First-principles data

Compound	System	Theory	Remark	Binding energy offset of the titanium 2p3/2 photoemission peak from the substrate's own peak [eV]
bare TiO2 anatase (101) surface	surface Ti atom (bonded to 5 O, and to C of the adsorbate; 0.7 Å below the adsorbate-free surface's top heavy atom) beside intact adsorbed AlMe3, adsorbed at an areal density of 0.86/nm²	PBEsol ΔSCF on r2SCAN+rVV10 geometries	its lab check passed, but had no case like this; less sure, as electrons probably drifted into a level that the hole pulls down; less sure for a transition metal in a compound	-0.10